compound	symmetry	system	functional	remark	average volume per atom [A^3/atom]
W2Ta3C5	R-3m, No. 166	-	r²SCAN	-	10.9
Mg8Al	I4/mmm, No. 139	-	mBEEF	-	21.6
Zr2RuPt3Si4	P-4m2	at 5 GPa	MS-PBEl	-	15.5
Mg4InSe5	I4/mmm, No. 139	-	r²SCAN	-	21.6
Ta3NbW2Ag2	Pmm2, No. 25	at 12 GPa	HSE	-	16.4
Sr2CrTaO6	P4/mbm, No. 127	-	PET-OMat-S (machine-learned potential)	not the ground state	12.7
W5Ta	P4/mmm, No. 123	-	SCAN	-	15.8
LiAgAuTaTe4	P222, No. 16	-	r²SCAN	-	33.1
Mg2GdAg	I4/mmm, No. 139	-	GGA-PBEsol	-	21.4
Zr4NiPd3P4	Fmm2	-	rev-vdW-DF2	-	18.7
ZrTi2Pt3Si3	P3m1, No. 156	-	HSE	-	17.4
AgCuHgGeTe4	I-4, No. 82	-0.8% uniaxial strain along [110]	r²SCAN	-	30.3